{"compound": "amorphous InGaZnO₄ generated with a cooling rate of 270 K/ps", "system": "O atom (neighbours Ga at 1.86 Å (which has 4 O), Ga at 1.99 Å (5 O), Zn at 2.04 Å (4 O), Zn at 2.47 Å (4 O); 2.45 Å from the defect) at an O vacancy holding one H (charge +1; as H on metal; the missing O was bonded to 1 Ga and 3 Zn; nearest metals Ga at 1.8 Å, Zn at 2.1 Å, Zn at 2.3 Å, Zn at 2.8 Å and Zn at 2.9 Å)", "method": "HSE06 on r2SCAN geometries", "remark": "such values missed their lab check; a learned potential made the glass", "quadrupole coupling C_Q of ¹⁷O [MHz]": -3.38, "field-gradient asymmetry η": 0.75}